Calculated properties

At the r²SCAN+rVV10 level, Ni_{Fe}^0 in orthorhombic Fe2Pt3Ni3 (space group Pmmm) (simulation box of 32 atoms) shows an average DOS within approximately ±0.4 eV of the Fermi level of 0.654 states/eV per atom, a spin polarisation of the electronic states near the Fermi level of -58.68 %, a total spin moment per cell of 39.12 μB and a largest local spin magnetic moment μ_spin of 3.430 μB. According to PBEsol, orthorhombic CsSnF3 (space group Pnma) (remark: doubtful: this method may have relaxed the cell to another structure than the given one) has an effective mass of electrons of 1.08 m0.